| formula | symmetry | system | functional | remark | formation enthalpy [eV] |
|---|---|---|---|---|---|
| Y-Fe-Ni compound Y3Fe8Ni | R-3m | neutral missing yttrium atom (20-fold site), 36-atom cell, from the pure elements | PET-OMat-S (machine-learned potential) | - | 3.79 |
| Ta-Zn-Al compound TaZnAl2 | P4/mmm | neutral tantalum-on-aluminum antisite defect, 32-atom cell, from the pure elements | MACE-MPA-0 (machine-learned potential) | - | 0.35 |
| ordered Ga0.6Al0.4As0.6Sb0.4 | Imm2 | neutral missing aluminum atom (next to 2 As and 2 Sb), 30-atom cell, from the pure elements | PBEsol | - | 2.53 |
| GaAl5P2As4 | P3m1 | neutral gallium-on-aluminum antisite defect (site 4 of 5), 48-atom cell, from the pure elements | r²SCAN | - | 0.45 |
| ordered Hf0.5Ti0.5Al | P4/mmm | neutral interstitial hydrogen atom, 32-atom cell, from the pure elements | r2SCAN+SOC | doubtful: it includes the strain energy of another functional's geometry | -0.01 |
| Na2NiVF7 | Imma | neutral Ni vacancy, 44-atom cell, from the pure elements | r²SCAN | not the ground state | 2.25 |
| Li3CuCl4 | R3m | neutral Cl vacancy (site 3 of 4), 32-atom cell, from the pure elements | WC | doubtful: it includes the strain energy of another functional's geometry | 5.01 |
| cobalt tungsten silicide Co2WSi3 | P-4m2 | neutral cobalt-on-silicon antisite defect (site 2 of 3), 24-atom cell, from the pure elements | MACE-MPA-0 (machine-learned potential) | - | 1.10 |